bcc Ta, Re_Ta–V_Ta, most stable configuration on the diffusion path by RPBE (remark: the same calculation in PBEsol missed its lab check) => lowest eigenvalue of the elastic dipole tensor (positive for lattice expansion) -15.1 eV, intermediate eigenvalue of the elastic dipole tensor (positive for lattice expansion) -14.3 eV, highest principal component of the elastic dipole tensor, P_max (positive for expansion of the host) -14.3 eV
4H-SiC, P_C–Sc_Si, energetically preferred configuration in each charge state by DD-r2SCAN (remark: not checked against measurements) => lowest eigenvalue of the elastic dipole tensor in charge state 0 (positive for lattice expansion) 16.7 eV, second-largest principal component of the elastic dipole tensor for charge state 0 (positive if the defect expands the lattice) 36.5 eV, maximum eigenvalue of the elastic dipole tensor Pij for q = 0 (positive = expansive) 36.5 eV
diamond (C), Al_C–Si_C, energetically preferred configuration in each charge state by HSE => lowest eigenvalue of the elastic dipole tensor in charge state +1, with the Fermi level at the VBM (positive for lattice expansion) 14.3 eV, intermediate principal value of the force dipole tensor (elastic dipole, positive for dilation of the crystal) in the +1 charge state, EF at the valence band top 59.3 eV, P_max(q = +1, EF = E_VBM), largest eigenvalue of the elastic dipole tensor (positive = expansion) 59.3 eV
alpha-Al2O3, Mg_Al–V_Al, energetically preferred configuration in each charge state by HSE (remark: the pair may not be bound; the supercell may bias an open shell's anisotropy; not checked against measurements) => lowest eigenvalue of the elastic dipole tensor in charge state -3, with the Fermi level at the VBM (positive for lattice expansion) 7.3 eV, intermediate principal value of the force dipole tensor (elastic dipole, positive for dilation of the crystal) in the -3 charge state, EF at the valence band top 22.7 eV, P_max(q = -3, EF = E_VBM), largest eigenvalue of the elastic dipole tensor (positive = expansion) 26.3 eV
Si, Al_Si–S_Si, energetically preferred configuration in each charge state by DD-r2SCAN => lowest eigenvalue of the elastic dipole tensor in charge state +1, with the Fermi level at the VBM (positive for lattice expansion) 1.6 eV, intermediate principal value of the force dipole tensor (elastic dipole, positive for dilation of the crystal) in the +1 charge state, EF at the valence band top 2.5 eV, P_max(q = +1, EF = E_VBM), largest eigenvalue of the elastic dipole tensor (positive = expansion) 2.5 eV
GaN, Li_Ga–Li_i, energetically preferred configuration in each charge state by DD-r2SCAN (remark: not checked against measurements) => lowest eigenvalue of the elastic dipole tensor in charge state -1, with the Fermi level at the VBM (positive for lattice expansion) 3.8 eV, intermediate principal value of the force dipole tensor (elastic dipole, positive for dilation of the crystal) in the -1 charge state, EF at the valence band top 4.4 eV, P_max(q = -1, EF = E_VBM), largest eigenvalue of the elastic dipole tensor (positive = expansion) 6.9 eV
monoclinic Ga2O3, Be_Ga–Zr_Ga, energetically preferred configuration in each charge state by HSE (remark: not checked against measurements) => lowest eigenvalue of the elastic dipole tensor in charge state 0 (positive for lattice expansion) -2.3 eV, second-largest principal component of the elastic dipole tensor for charge state 0 (positive if the defect expands the lattice) -0.8 eV, maximum eigenvalue of the elastic dipole tensor Pij for q = 0 (positive = expansive) -0.1 eV
HfZrO4 in Pc, Si on Hf's site next to W on Hf's site, an ordered alloy, in its lowest form at each charge by DD-r2SCAN (remark: not checked against measurements) => lowest eigenvalue of the elastic dipole tensor in charge state +2, with the Fermi level at the VBM (positive for lattice expansion) -20.6 eV, intermediate principal value of the force dipole tensor (elastic dipole, positive for dilation of the crystal) in the +2 charge state, EF at the valence band top -8.1 eV, P_max(q = +2, EF = E_VBM), largest eigenvalue of the elastic dipole tensor (positive = expansion) 6.7 eV
wurtzite AlN in P63mc, Ge on Al's site next to Mg on Al's site, in its lowest form at each charge by r²SCAN (remark: not checked against measurements) => lowest eigenvalue of the elastic dipole tensor in charge state 0 (positive for lattice expansion) 6.2 eV, second-largest principal component of the elastic dipole tensor for charge state 0 (positive if the defect expands the lattice) 6.7 eV, maximum eigenvalue of the elastic dipole tensor Pij for q = 0 (positive = expansive) 7.4 eV
rutile GeO2 in P42/mnm, Ar_i, most stable configuration on the diffusion path by r²SCAN (remark: not checked against measurements) => lowest eigenvalue of the elastic dipole tensor in charge state 0 (positive for lattice expansion) 17.1 eV, second-largest principal component of the elastic dipole tensor for charge state 0 (positive if the defect expands the lattice) 37.3 eV, maximum eigenvalue of the elastic dipole tensor Pij for q = 0 (positive = expansive) 37.3 eV
wurtzite BeO in P63mc, Li_Be–Li_Be, energetically preferred configuration in each charge state by DD-r2SCAN (remark: not checked against measurements) => lowest eigenvalue of the elastic dipole tensor in charge state +1, with the Fermi level at the VBM (positive for lattice expansion) 4.5 eV, intermediate principal value of the force dipole tensor (elastic dipole, positive for dilation of the crystal) in the +1 charge state, EF at the valence band top 22.5 eV, P_max(q = +1, EF = E_VBM), largest eigenvalue of the elastic dipole tensor (positive = expansion) 26.6 eV
baddeleyite (ZrO2), Ag_i, most stable configuration on the diffusion path by r²SCAN (remark: a rival form or path lies close; the supercell may bias an open shell's anisotropy; not checked against measurements) => lowest eigenvalue of the elastic dipole tensor in charge state +2, with the Fermi level at the VBM (positive for lattice expansion) 5.4 eV, intermediate principal value of the force dipole tensor (elastic dipole, positive for dilation of the crystal) in the +2 charge state, EF at the valence band top 16.3 eV, P_max(q = +2, EF = E_VBM), largest eigenvalue of the elastic dipole tensor (positive = expansion) 18.7 eV
alpha-quartz SiO2 in P3221, Au_Si, energetically preferred configuration in each charge state by DD-r2SCAN (remark: depends on the cell's size; not checked against measurements) => lowest eigenvalue of the elastic dipole tensor in charge state -1, with the Fermi level at the VBM (positive for lattice expansion) -1.4 eV, intermediate principal value of the force dipole tensor (elastic dipole, positive for dilation of the crystal) in the -1 charge state, EF at the valence band top 10.0 eV, P_max(q = -1, EF = E_VBM), largest eigenvalue of the elastic dipole tensor (positive = expansion) 22.5 eV
Nb, Ti_Nb–V_Nb, most stable configuration on the diffusion path by GGA-PBEsol (remark: a rival form or path lies close; this method missed its lab check) => lowest eigenvalue of the elastic dipole tensor (positive for lattice expansion) -11.9 eV, intermediate eigenvalue of the elastic dipole tensor (positive for lattice expansion) -8.9 eV, highest principal component of the elastic dipole tensor, P_max (positive for expansion of the host) -8.9 eV
c-BN, Mg_B–Si_B, energetically preferred configuration in each charge state by DD-r2SCAN (remark: not checked against measurements) => lowest eigenvalue of the elastic dipole tensor in charge state +1, with the Fermi level at the VBM (positive for lattice expansion) 37.5 eV, intermediate principal value of the force dipole tensor (elastic dipole, positive for dilation of the crystal) in the +1 charge state, EF at the valence band top 44.0 eV, P_max(q = +1, EF = E_VBM), largest eigenvalue of the elastic dipole tensor (positive = expansion) 44.4 eV
diamond-cubic Ge in Fd-3m, vacancy of Ge next to interstitial H, in its lowest form at each charge by DD-r2SCAN (remark: the spin is unsure) => lowest eigenvalue of the elastic dipole tensor in charge state -1, with the Fermi level at the VBM (positive for lattice expansion) -6.7 eV, intermediate principal value of the force dipole tensor (elastic dipole, positive for dilation of the crystal) in the -1 charge state, EF at the valence band top -6.7 eV, P_max(q = -1, EF = E_VBM), largest eigenvalue of the elastic dipole tensor (positive = expansion) 1.1 eV
ZnO, Li_Zn–Sn_Zn, energetically preferred configuration in each charge state by HSE (remark: not checked against measurements) => lowest eigenvalue of the elastic dipole tensor in charge state +1, with the Fermi level at the VBM (positive for lattice expansion) 2.7 eV, intermediate principal value of the force dipole tensor (elastic dipole, positive for dilation of the crystal) in the +1 charge state, EF at the valence band top 8.9 eV, P_max(q = +1, EF = E_VBM), largest eigenvalue of the elastic dipole tensor (positive = expansion) 9.2 eV
monoclinic HfO2 in P21/c, Nb_Hf–H_i, energetically preferred configuration in each charge state by r²SCAN (remark: the supercell may bias an open shell's anisotropy; not checked against measurements) => lowest eigenvalue of the elastic dipole tensor in charge state -1, with the Fermi level at the VBM (positive for lattice expansion) -2.5 eV, intermediate principal value of the force dipole tensor (elastic dipole, positive for dilation of the crystal) in the -1 charge state, EF at the valence band top 2.9 eV, P_max(q = -1, EF = E_VBM), largest eigenvalue of the elastic dipole tensor (positive = expansion) 7.0 eV
hexagonal La2O3, Hf_La–H_i, energetically preferred configuration in each charge state by r²SCAN (remark: not checked against measurements) => lowest eigenvalue of the elastic dipole tensor in charge state 0 (positive for lattice expansion) -4.8 eV, second-largest principal component of the elastic dipole tensor for charge state 0 (positive if the defect expands the lattice) -2.5 eV, maximum eigenvalue of the elastic dipole tensor Pij for q = 0 (positive = expansive) 2.7 eV
GaAs, Ta_i, energetically preferred configuration in each charge state by r²SCAN => lowest eigenvalue of the elastic dipole tensor in charge state +1, with the Fermi level at the VBM (positive for lattice expansion) 5.0 eV, intermediate principal value of the force dipole tensor (elastic dipole, positive for dilation of the crystal) in the +1 charge state, EF at the valence band top 7.7 eV, P_max(q = +1, EF = E_VBM), largest eigenvalue of the elastic dipole tensor (positive = expansion) 7.7 eV
rutile SnO2, Au_i, most stable configuration on the diffusion path by r²SCAN (remark: not checked against measurements) => lowest eigenvalue of the elastic dipole tensor in charge state +3, with the Fermi level at the VBM (positive for lattice expansion) 12.4 eV, intermediate principal value of the force dipole tensor (elastic dipole, positive for dilation of the crystal) in the +3 charge state, EF at the valence band top 20.6 eV, P_max(q = +3, EF = E_VBM), largest eigenvalue of the elastic dipole tensor (positive = expansion) 29.3 eV
zinc-blende ZnS in F-43m, Cl on S's site next to Na on Zn's site, in its lowest form at each charge by HSE (remark: not checked against measurements) => lowest eigenvalue of the elastic dipole tensor in charge state 0 (positive for lattice expansion) 7.2 eV, second-largest principal component of the elastic dipole tensor for charge state 0 (positive if the defect expands the lattice) 7.5 eV, maximum eigenvalue of the elastic dipole tensor Pij for q = 0 (positive = expansive) 7.5 eV
InP, P_In–P_In, energetically preferred configuration in each charge state by r²SCAN => lowest eigenvalue of the elastic dipole tensor in charge state 0 (positive for lattice expansion) -19.6 eV, second-largest principal component of the elastic dipole tensor for charge state 0 (positive if the defect expands the lattice) -10.6 eV, maximum eigenvalue of the elastic dipole tensor Pij for q = 0 (positive = expansive) -0.9 eV
cubic BAs, Zr_i, most stable configuration on the diffusion path by HSE (remark: not checked against measurements) => lowest eigenvalue of the elastic dipole tensor in charge state 0 (positive for lattice expansion) 13.2 eV, second-largest principal component of the elastic dipole tensor for charge state 0 (positive if the defect expands the lattice) 13.2 eV, maximum eigenvalue of the elastic dipole tensor Pij for q = 0 (positive = expansive) 51.6 eV
AlAs, C_As–Te_As, energetically preferred configuration in each charge state by HSE (remark: not checked against measurements) => lowest eigenvalue of the elastic dipole tensor in charge state 0 (positive for lattice expansion) -9.4 eV, second-largest principal component of the elastic dipole tensor for charge state 0 (positive if the defect expands the lattice) -9.4 eV, maximum eigenvalue of the elastic dipole tensor Pij for q = 0 (positive = expansive) -8.0 eV
ZrSiO4 in I41/amd, interstitial Au, in the lowest form on its migration path by HSE (remark: not checked against measurements) => lowest eigenvalue of the elastic dipole tensor in charge state +1, with the Fermi level at the VBM (positive for lattice expansion) 12.6 eV, intermediate principal value of the force dipole tensor (elastic dipole, positive for dilation of the crystal) in the +1 charge state, EF at the valence band top 20.5 eV, P_max(q = +1, EF = E_VBM), largest eigenvalue of the elastic dipole tensor (positive = expansion) 24.6 eV
rhombohedral LaAlO3 in R-3c, Sb_Al, energetically preferred configuration in each charge state by HSE (remark: rough, as the host's stress is far from linear; not checked against measurements) => lowest eigenvalue of the elastic dipole tensor in charge state +2, with the Fermi level at the VBM (positive for lattice expansion) 13.9 eV, intermediate principal value of the force dipole tensor (elastic dipole, positive for dilation of the crystal) in the +2 charge state, EF at the valence band top 15.1 eV, P_max(q = +2, EF = E_VBM), largest eigenvalue of the elastic dipole tensor (positive = expansion) 15.1 eV
Si2N2O in Cmc21, vacancy of Si, in its lowest form at each charge by HSE (remark: a doubtful state; the supercell may bias an open shell's anisotropy; not checked against measurements) => lowest eigenvalue of the elastic dipole tensor in charge state +1, with the Fermi level at the VBM (positive for lattice expansion) -26.9 eV, intermediate principal value of the force dipole tensor (elastic dipole, positive for dilation of the crystal) in the +1 charge state, EF at the valence band top -7.9 eV, P_max(q = +1, EF = E_VBM), largest eigenvalue of the elastic dipole tensor (positive = expansion) 9.3 eV
GaP, Cd_Ga–V_Ga, energetically preferred configuration in each charge state by DD-r2SCAN (remark: the pair may not be bound; not checked against measurements) => lowest eigenvalue of the elastic dipole tensor in charge state -4, with the Fermi level at the VBM (positive for lattice expansion) -1.3 eV, intermediate principal value of the force dipole tensor (elastic dipole, positive for dilation of the crystal) in the -4 charge state, EF at the valence band top -0.4 eV, P_max(q = -4, EF = E_VBM), largest eigenvalue of the elastic dipole tensor (positive = expansion) 0.4 eV
cubic Y2O3 in Ia-3, N on O's site next to N on O's site, in its lowest form at each charge by r²SCAN (remark: the supercell may bias an open shell's anisotropy; not checked against measurements) => lowest eigenvalue of the elastic dipole tensor in charge state +2, with the Fermi level at the VBM (positive for lattice expansion) 0.7 eV, intermediate principal value of the force dipole tensor (elastic dipole, positive for dilation of the crystal) in the +2 charge state, EF at the valence band top 6.6 eV, P_max(q = +2, EF = E_VBM), largest eigenvalue of the elastic dipole tensor (positive = expansion) 11.3 eV